DFT results

Q: What does DFT-r2SCAN give for Sn2Zr3 (space group P4/mbm)?
A: The mean Zr Bader volume is 18.8 Å^3 and the mean Sn Bader volume is 28.9 Å^3.

Q: What does DFT-r2SCAN give for NiV4GeC2 (space group P-6m2)?
A: The bulk elastic modulus is 214 GPa.